Formula & Space group & Case & Method & CBM effective mass [m0] & experimental value \\
\hline
hexagonal zinc selenide & - & - & WC & 0.08 & ZnSe (zincblende, F-43m): electron mass = 0.14 m_e (300 K) \\
ordered Hf$_{0.25}$Zr$_{0.75}$O$_2$ & Pmm2 & -3% biaxial strain in the (001) plane & DFT-PBEsol & 0.86 & - \\
high quartz (silica) & - & - & DFT-PBEsol & 0.52 & SiO2 (amorphous): electron mass = 0.5 m_e (film, tunnelling effective mass, thermally grown thin oxide, Fowler-Nordheim tunnelling) \\
HfZn$_2$GeO$_6$ & R3 & - & DFT-PBEsol & 0.30 & - \\
zirconium germanate & Cmmm & - & WC & 0.34 & - \\
ScInN2 & C2/c & - & DFT-PBE & 0.19 & - \\
Al$_2$GaScO$_6$ & Cm & - & DFT-PBEsol & 0.39 & - \\
dicesium trisulfide & Cmc2$_1$ & +1.8% shear strain between [010] and [001] & DFT-r2SCAN & 0.68 & - \\